Simulation summary

According to MACE-MPA-0 (machine-learned potential), antiperovskite Co3InN has an atomic volume of 11.3 Å³/atom. At the r²SCAN level, Hf4ZnP (No. 97) shows an atomic volume of 18.5 Å³/atom.